Simulation summary

PBEsol ΔSCF on r2SCAN+rVV10 geometries predicts that an O atom (in Cl2HHfO; bonded to H and Hf, and to Hf of the surface) of the adsorbed product of the step O-HfCl3* + H2O → O-HfCl2(OH)* + HCl (earlier: HfCl4 binds at O-H and loses Cl as HCl) on hydroxylated m-HfO$_{2}$(001) slab with 7.6 bridge-bonded OH per nm² of surface (coverage 0.95 per nm²) (remark: its lab check passed, but had no case like this; the product may have lower forms) has a BE(O 1s) relative to E$_{vac}$ of the surface prior to adsorption (single-line experimental calibration) of 537.20 eV and an O 1s relative binding energy (substrate line set to zero) of 1.79 eV.